Simulation summary

CHGNet 0.3.0 (machine-learned potential) predicts that Ti<sub>5</sub>VO<sub>10</sub> (No. 38) (+3% (001) biaxial strain) has a strain energy of 9.843 meV atom⁻¹ and a mean biaxial stress (tension positive) of 4.814 GPa.
PET-OMat-S (machine-learned potential) gives Sn3GeO8 (C2/m) (+3% biaxial strain in the (001) plane) an average volume per atom of 12.1 A^3/atom.
PBEsol predicts that Li<sub>4</sub>MoCrO<sub>8</sub> (No. 38) has a unit-cell parameter a of 6.300 angstrom, a b of 5.807 angstrom, a c lattice constant of 8.542 angstrom, a theoretical density of 3.227 g cm⁻³, an average nearest-neighbour interatomic distance of 1.782 angstrom and a shortest O nearest-neighbour distance of 1.644 angstrom.
PBE+D3(BJ) gives TiMoSe<sub>2</sub>Te<sub>2</sub> (No. 187) (+1.6% biaxial strain in (0001), no Poisson relaxation) a calculated band gap of 0.00 eV.